When monoclinic Sr2RuCdO6 [C2/m, No. 12] is calculated with DFT (PBEsol), the mean density of states in a window of roughly ±0.4 eV centred on EF is 0.393 states/eV per atom, the spin polarization P close to the Fermi level is 75.52 % and the highest spin magnetic moment among all atomic sites is 1.073 μ_B.
We ran r²SCAN+rVV10 on hexagonal ScS [P63/mmc, No. 194] and found that its mean density of states in a window of roughly ±0.4 eV centred on EF is 0.586 states/eV per atom.
When cubic Pd2AlSn3 [Pn-3m, No. 224] is calculated with vdW-DF-cx (remark: doubtful), the mean density of states in a window of roughly ±0.4 eV centred on EF is 0.391 states/eV per atom.
We ran r²SCAN+D3(BJ) on trigonal ordered PtSe1.75S0.25 [P3m1, No. 156] and found that its mean density of states in a window of roughly ±0.4 eV centred on EF is 0.171 states/eV per atom, its highest Gamma-point phonon wavenumber of the calculated cell is 307.7 1/cm and its mixing enthalpy with respect to P-3m1 PtS2 and P-3m1 PtSe2 is 3.259 meV/atom.
We ran DFT-LDA on ZrSnPt3Se10 [P3m1] (at 1.5 GPa) and found that its mean density of states in a window of roughly ±0.4 eV centred on EF is 0.219 states/eV per atom.
We ran HSE12+SOC on rhombohedral Sc2LaAl9 [R-3m, No. 166] and found that its mean density of states in a window of roughly ±0.4 eV centred on EF is 0.389 states/eV per atom.
When trigonal MnCdZnO3 [P-3m1, No. 164] is calculated with DFT-LDA (remark: not the ground state), the mean density of states in a window of roughly ±0.4 eV centred on EF is 0.267 states/eV per atom, the spin polarization P close to the Fermi level is 92.17 % and the highest spin magnetic moment among all atomic sites is 4.334 μ_B.
When orthorhombic Sc2Co5NiB4 [Cmmm, No. 65] is calculated with r²SCAN+rVV10, the mean density of states in a window of roughly ±0.4 eV centred on EF is 0.477 states/eV per atom.
We ran r2SCAN meta-GGA on monoclinic IrRh5Si4 [C2/m, No. 12] and found that its mean density of states in a window of roughly ±0.4 eV centred on EF is 0.236 states/eV per atom, its highest Gamma-point phonon wavenumber of the calculated cell is 439.9 1/cm and its mixing enthalpy with respect to P-3m1 Ir3Si2 and P-3m1 Rh3Si2 is 5.526 meV/atom.
We ran vdW-DF-cx on orthorhombic BaMnNiSbAs [C2221, No. 20] and found that its mean density of states in a window of roughly ±0.4 eV centred on EF is 0.693 states/eV per atom, its spin polarization P close to the Fermi level is 6.11 % and its highest spin magnetic moment among all atomic sites is 3.021 μ_B.
When tetragonal La3CuGa2 [P4/mmm, No. 123] is calculated with HSE06 hybrid DFT, the mean density of states in a window of roughly ±0.4 eV centred on EF is 0.638 states/eV per atom and the highest Gamma-point phonon wavenumber of the calculated cell is 155.5 1/cm.
When triclinic GeSe [P-1, No. 2] is calculated with HSE06+D3(BJ), the mean density of states in a window of roughly ±0.4 eV centred on EF is 0.065 states/eV per atom.
We ran DFT (PBEsol) on trigonal Ti3W3Al2C4 [P3m1, No. 156] and found that its mean density of states in a window of roughly ±0.4 eV centred on EF is 0.379 states/eV per atom, its polycrystalline shear modulus in the Voigt-Reuss-Hill approximation is 147.5 GPa, its Young's modulus (Voigt–Reuss–Hill average) is 363.4 GPa, its elastic constant C11 is 415.6 GPa, its elastic constant C12 is 130.3 GPa and its elastic constant C13 is 139.9 GPa.
When monoclinic ordered HfS1.25Te0.75 [Pm, No. 6] (+1.6% axial strain along [100] at fixed cross-section) is calculated with r²SCAN+D3(BJ), the mean density of states in a window of roughly ±0.4 eV centred on EF is 0.118 states/eV per atom, the total energy per atom referenced to zero strain is 2.309 meV/atom and the uniaxial stress (+ tensile, − compressive) is 1.777 GPa.
We ran r2SCAN meta-GGA on tetragonal Ba3Eu3Ca2Mg4 [I4/mmm, No. 139] (remark: not the ground state) and found that its mean density of states in a window of roughly ±0.4 eV centred on EF is 1.765 states/eV per atom, its spin polarization P close to the Fermi level is 43.84 %, its highest Gamma-point phonon wavenumber of the calculated cell is 166.2 1/cm, its highest spin magnetic moment among all atomic sites is 7.104 μ_B and its mixing enthalpy with respect to P4/mmm Ba3CaMg2 and P4/mmm Eu3CaMg2 is 24.41 meV/atom.
When trigonal Sn3Ge8C [P3m1, No. 156] is calculated with AM05, the mean density of states in a window of roughly ±0.4 eV centred on EF is 0.207 states/eV per atom.
When monoclinic PtAgCu3 [Cm, No. 8] is calculated with HSE06 hybrid DFT, the mean density of states in a window of roughly ±0.4 eV centred on EF is 0.268 states/eV per atom.
When Pt4S2Se5Te [P3m1] is calculated with HSE06+D3(BJ) (remark: doubtful: it relaxed to a cell whose proportions differ from the given one's by over 8%), the mean density of states in a window of roughly ±0.4 eV centred on EF is 0.209 states/eV per atom.
When monoclinic Ga2SbTeSe3 [Cm, No. 8] is calculated with MVS, the mean density of states in a window of roughly ±0.4 eV centred on EF is 0.363 states/eV per atom.
When Nb2Se [P4/nmm] is calculated with HSE06+D3(BJ), the mean density of states in a window of roughly ±0.4 eV centred on EF is 0.396 states/eV per atom and the highest Gamma-point phonon wavenumber of the calculated cell is 286.7 1/cm.
We ran HSE06 hybrid DFT on tetragonal ordered Si3Mo0.5W0.5Co2 [I4/mmm, No. 139] and found that its mean density of states in a window of roughly ±0.4 eV centred on EF is 0.434 states/eV per atom.
When trigonal NiCuSn2 [P-3m1, No. 164] is calculated with rVV10, the mean density of states in a window of roughly ±0.4 eV centred on EF is 0.436 states/eV per atom.
As measured, Mn3GaN (cubic, Pm-3m) has an ordered moment of 2.34 μB (for Mn, 4.2 K). We ran HSE06 hybrid DFT on tetragonal Mn3GaN [P4/mmm, No. 123] (remark: not the ground state) and found that its mean density of states in a window of roughly ±0.4 eV centred on EF is 0.325 states/eV per atom and its highest spin magnetic moment among all atomic sites is 3.862 μ_B.
We ran WC on ZrVCo [Imma] and found that its mean density of states in a window of roughly ±0.4 eV centred on EF is 1.137 states/eV per atom.
When monoclinic CsVTe2 [C2/c, No. 15] is calculated with optPBE-vdW, the mean density of states in a window of roughly ±0.4 eV centred on EF is 0.624 states/eV per atom, the spin polarization P close to the Fermi level is 80.99 % and the highest spin magnetic moment among all atomic sites is 1.982 μ_B.
When trigonal TiMo3Se2Te6 [P3m1, No. 156] (under uniaxial strain of -2% in the [1-100] direction) is calculated with DFT-LDA, the mean density of states in a window of roughly ±0.4 eV centred on EF is 0.336 states/eV per atom.
We ran r²SCAN+rVV10 on rhombohedral PdNi [R-3m, No. 166] and found that its mean density of states in a window of roughly ±0.4 eV centred on EF is 0.687 states/eV per atom, its spin polarization P close to the Fermi level is -53.43 % and its highest spin magnetic moment among all atomic sites is 1.024 μ_B.
We ran HISS on hexagonal YCuIn [P-62m, No. 189] and found that its mean density of states in a window of roughly ±0.4 eV centred on EF is 0.378 states/eV per atom.
When monoclinic Au5Sn [C2/m, No. 12] is calculated with WC, the mean density of states in a window of roughly ±0.4 eV centred on EF is 0.328 states/eV per atom.
We ran revTPSS on rhombohedral NaFe2BiO6 [R3, No. 146] and found that its mean density of states in a window of roughly ±0.4 eV centred on EF is 0.312 states/eV per atom, its spin polarization P close to the Fermi level is -17.00 % and its highest spin magnetic moment among all atomic sites is 3.287 μ_B.
When Ti4TaWAl6 [C2/m] is calculated with r2SCAN meta-GGA, the mean density of states in a window of roughly ±0.4 eV centred on EF is 0.623 states/eV per atom.
We ran r2SCAN meta-GGA on LuBiO2 [R-3m] and found that its mean density of states in a window of roughly ±0.4 eV centred on EF is 0.160 states/eV per atom.